First-principles data

- PbSe, (110) film, about 9 Å thick, with Sn for the outermost Pb: DFT (LDA) CBM depth below vacuum 4.38 eV
- CaBr2 (calcium dibromide), (001)-oriented slab, roughly 11 angstroms thick: DFT (LDA) CBM depth below vacuum 2.57 eV
- zinc-blende AlAs (space group F-43m), (110) surface, 8.1 Å film: DFT-PBEsol CBM depth below vacuum 4.34 eV [experiment: AlAs (F-43m): electron affinity 3.5 eV (approximate value)]
- alpha-cristobalite silicon(IV) oxide (100), 5.0 Å thick film: AM05 CBM depth below vacuum 2.80 eV [experiment: SiO2 (phase not stated): electron affinity 0.9 eV]
- α-germanium(II) telluride (11-20), 6.3 Å thick film: DFT-r2SCAN CBM depth below vacuum 4.33 eV [experiment: GeTe (R3m): electron affinity 4.2 eV (2e+20 carriers per cm³, from Al-Al2O3-GeTe junction, tunnelling)]
- Mo2 S6 W1 (space group No. 8), 2D form, 2-layer stack: PBE+D3(BJ) (remark: doubtful) CBM depth below vacuum 4.11 eV
- Al1 Ga5 Se6, 2D form: DFT-PBE (remark: doubtful) CBM depth below vacuum 3.85 eV
- Au1 La1 O2 (11-20) (space group No. 166), 7.8 Å thick film: DFT-PBE CBM depth below vacuum 1.88 eV